Calculated properties

Task: estimate the r²SCAN result for trigonal V6CrFe2 (space group P-3m1, No. 164).
Answer: mean net atomic charge of V from Bader analysis 0.34 e, mean net atomic charge of Cr from Bader analysis -0.62 e and mean net atomic charge of Fe from Bader analysis -0.71 e